First-principles data

| formula | system | functional | remark | result |
|---|---|---|---|---|
| gas-phase dissociation MoO2Cl(NEtMe) → MoO2Cl + NEtMe | - | B2GP-PLYP-D3(BJ)//ωB97X-D3(BJ) | not checked against measurements | bond dissociation energy at 0 K 3.90 eV |
| gaseous SnF3(PH3) | name: trifluoro(phosphine)tin | ωB97M-V//ωB97X-D3(BJ) | not checked against measurements | adiabatic electron affinity (the anion is in loosely held pieces) 3.98 eV |
| t-Hf0.5Zr0.5O2 (101) slab in vacuum (P42/nmc, 3 cation layers) | indexed on a 3.6 × 3.6 × 5.2 Å cell, Hf and Zr in alternate planes, in-plane lattice relaxed, with areas as cut, bare | HSE06 on r2SCAN+rVV10 geometries | not checked against measurements; the film left that phase as it relaxed, and what it became depends on the search; the k-mesh can miss a band edge | ionisation energy (mean of both faces) 8.30 eV; electron affinity (mean of both faces) 2.78 eV; theoretical band gap (counting any surface states) 5.52 eV |
| amorphous InGaZnO4 surface at a coverage of 6.9 OH per nm² | N atom (bonded to 2 H and N; accepting an H bond from O) of intact adsorbed N2H4, at a coverage of 0.86/nm² | r2SCAN+rVV10 | one small patch, and a learned potential made the glass; the surface is metastable, as it has a lower form | bond length N-H 1.02 Å; bond length N-N 1.44 Å; hydrogen-bond length from H to its acceptor (accepted from O) 2.19 Å; height above the adsorbate-free surface's top heavy atom -1.1 Å |
| gas-phase dissociative ionization e⁻ + Fe(OH)(Me-amd) → Fe(OH)⁺ + Me-amd + 2 e⁻ | Me-amd: N,N'-dimethylacetamidinato | PBE0-D3(BJ)//ωB97X-D3(BJ) | not checked against measurements | thermochemical threshold energy at 0 K 11.54 eV |
| In-Ga-Zn oxide (amorphous, 4:1:1 metal atomic ratio) | In atom (neighbours O at 2.05, 2.12, 2.15, 2.15 and 2.19 Å; nearest metal In at 3.03 Å), non-defective cell, melt-quench realization 4 | r²SCAN | not checked against measurements; a learned potential made the glass | initial-state In 1s binding-energy shift (relative to its element's mean in the defect-free film) 0.08 eV |
| β-Si3N4(10-10) with 4.5 NH2 and 4.5 NH per nm² | reaction NH2* + H2S → SH* + NH3 (surface group's replacement), 1.32 nm² cell | r2SCAN+rVV10 | - | length of the new Si-S bond in the product 2.19 Å |
| N impurity replacing O at the 180° DW on (010) in the polar o-phase (Pca2_1) of HfO2 | with the tetragonal pattern kept and the polar layers in register, at -1% biaxial strain across the polar axis, charge -1, defect at (0.25, 0.25, 0.25) of the non-polar parent's cell, 4-fold O site, one defect per 53 Å² of wall, wall moving with oxygen staying in its cation tetrahedron | r2SCAN+rVV10 | not checked against measurements | barrier for the same area of wall without the defect 0.213 eV |
| fcc Rh(111)–C11b MoSi2(110) contact | bottom-up layer order, 3:1 surface-cell ratio, up to 1.6% applied strain, close-packed rows parallel | PBEsol + Landauer transport | the same calculation in r2SCAN missed its lab check on sharp joins of pure metals; an idealized interface; sensitive to the cell, as the crystal has few channels | specific resistance 11.9 fΩ m²; mean electron reflection probability (incident from the lower Rh) 97.3 %; mean electron reflection probability (incident from the upper MoSi2) 49.8 %; Landauer conductance per area 0.06189 ×10¹⁵ S/m² |
| CHCHCC* → CHCC* + CH* on Ru(10-15) | - | optB88-vdW//rev-vdW-DF2 | not checked against measurements | reaction energy (each species adsorbed separately) -0.15 eV |
| neutral Os atom interacting with a neutral Au atom in vacuum | lowest-energy state found, μ > 0 for Au(δ+) polarity | scalar-relativistic r2SCAN | - | dipole moment (1 Å apart) -1.01 D; dipole moment (1.1 Å apart) -1.14 D; dipole moment (1.2 Å apart) -1.51 D; dipole moment (1.3 Å apart) 0.38 D; dipole moment (1.4 Å apart) 0.29 D; dipole moment (1.5 Å apart) -0.83 D |
| diamond cubic elemental silicon | Zn_Si-N_Si, charge 0, spin 1/2, about Cs symmetry, nucleus: Si with 4 Si at 2.35 to 2.36 Å, 3.84 Å from the atom with the most spin, mean of 2 alike | HSE06 | the isotropic part lacks core polarization | principal ²⁹Si hyperfine value (smallest in size) -3.25 MHz; principal ²⁹Si hyperfine value (middle in size) -3.36 MHz; principal ²⁹Si hyperfine value (largest in size) -11.2 MHz |
| single N adatom on the Cu(111) surface | - | r2SCAN+rVV10 | - | distance to the nearest Cu atom (at the easiest hop's saddle) 1.79 Å; height above the clean surface's outermost atom (at the easiest hop's saddle) 0.96 Å; Bader charge (at the easiest hop's saddle) -1.01 e; magnitude of its Hirshfeld spin moment (at the easiest hop's saddle) 0.00 μB |
| bcc W(100) roughened by a half-monolayer strip of its own atoms between two straight steps | about 12.7 Å between adjacent steps, 80 Å² simulation cell area | PBEsol + SOC + Boltzmann transport | the same calculation in r2SCAN missed its lab check; the bare face reconstructs in this cell | diffuseness 1 - p of electron scattering (share of drift momentum lost, 0 if specular) 0.750; added resistivity times thickness per surface of a thick film (averaged over current directions) 15.15 μΩ cm nm; added resistivity times thickness per surface of a thick film (current along [001], parallel to the steps) 14.13 μΩ cm nm; added resistivity times thickness per surface of a thick film (current along [010], across the steps) 16.20 μΩ cm nm |
| aq. reaction producing SiH2F(OH) + SiH3(OH) from HF + SiH2(OH)(SiH2OH) | undissociated solutes at 1 mol L⁻¹ in pure water, no explicit solvent molecules | r2SCAN-D4/SMD//B3LYP-D4 | checked against only a few measurements; the continuum hydrates HF too weakly | Gibbs energy of reaction at 25 °C -157.0 kJ/mol |
| amorphous SiBCN with 8% H (modelled as Si28B24N54C8H10) | one CO2 molecule, at one cell's bottleneck, in a ring of 5 Si, 4 B, 1 C and 8 N atoms, centred 1.32 Å from the nearest atom of the undisturbed glass, closest contact O to H 2.04 Å | transition-state theory on r2SCAN+rVV10 | not checked against measurements; the glass is a bond-switching model; may hold only below about 10^3 Pa; for the intact gas, which may also react with the glass; uncertain by an order of magnitude or more; a real film may be far more permeable | log10 of the permeability in mol/(m s Pa) (that cell's, dilute gas, 25 °C) -28.8 |
| rutile polymorph of TiO2 | fully strained epitaxial (101) film on WO2, P1 phase, ideal rutile axes | LDA | not checked against measurements; undoped rutile TiO2 comes out much too soft | mean polar displacement of Ti along a 0.001 Å; mean polar displacement of Ti along b 0.001 Å; mean polar displacement of Ti along c 0.003 Å; ionic polarization from formal charges 0.7 μC/cm² |
| clean NiAl(110) | surface Ni atom (bonded to 6 Al and 4 Ni, and to W of the adsorbate; 0.1 Å below the adsorbate-free surface's top heavy atom) beside reacted W(CO)6 (split into C5O5W (on Al and Ni) and CO (on Ni)), at a coverage of 1.08/nm² | r2SCAN on r2SCAN+rVV10 geometries | other products may be lower | Bader charge of Ni (ground state) -1.70 e; Bader charge of Ni (with the core hole, counting its charge) -0.88 e |
| product complex of the gas-phase ligand exchange Ru(acac)2(CO)2 + Si2H6 → RuH(acac)(CO)2 + CH3C(O)CHC(CH3)OSiH2SiH3 | singlet; acac: acetylacetonate | ωB97M-V//ωB97X-D3(BJ) | not checked against measurements | enthalpy at 298 K relative to the separated reactants -29.7 kJ/mol |
| the aqueous equilibrium [Bi(H2O2)(OH)(H2O)4]²⁺ ⇌ [Bi(HO2)(OH)(H2O)3]⁺ + H2O + H⁺ | ligand, in any protonation state: peroxide | r2SCAN-D4/SMD//B3LYP-D4 with 12 explicit outer waters | the same calculation in ωB97M-V/SMD missed its lab check; the method's mean absolute error on like measurements is 2.6 log units | pKa at 25 °C 0.6 |
| adsorbed SiN on the Al-terminated γ-TiAl(110) surface | - | r2SCAN+rVV10//rev-vdW-DF2 | the same calculation in rev-vdW-DF2 missed its lab check; the slab's lower magnetic state isn't used | formation energy (against NH3(g), SiH4(g) and H2(g)) -1.24 eV |
| reaction of [Cu(NH2OH)(H2O)5]²⁺ with NH2OH in water to give [Cu(NH2OH)2(H2O)4]²⁺ and H2O | ligand, in any protonation state: hydroxylamine | LC-ωPBE-D3(BJ)/SMD//B3LYP-D4 with no outer waters | the same calculation in ωB97M-V/SMD missed its lab check; the method's mean absolute error on like measurements is 8.8 log units | log10 of the binding constant at 25 °C 5.0 |
| amorphous In-Ga-Zn oxide (In:Ga:Zn = 1:2:1) | H atom (of a hydroxyl; nearest O at 0.978 and 1.85 Å; its O has Zn at 1.94 Å (which has 4 O), Ga at 1.96 Å (5 O), Zn at 2.23 Å (5 O)) at interstitial H (charge +1; as a hydroxyl; nearest metals Ga at 2.3 Å, Zn at 2.4 Å, Ga at 2.5 Å, Zn at 2.7 Å and Ga at 2.9 Å) | r²SCAN | such values missed their lab check, which had only other elements; a learned potential made the glass | quadrupole coupling C_Q of ²H 0.257 MHz; field-gradient asymmetry η 0.06 |
| an isolated pair of neutral Kr and Pb atoms | lowest electronic state found, positive if the Pb end is positive | scalar-relativistic r2SCAN | - | dipole moment (0.35 Å apart) -2.78 D; dipole moment (0.4 Å apart) -3.09 D; dipole moment (0.45 Å apart) 1.64 D; dipole moment (0.5 Å apart) 1.49 D; dipole moment (0.6 Å apart) -1.46 D; dipole moment (0.7 Å apart) -4.76 D |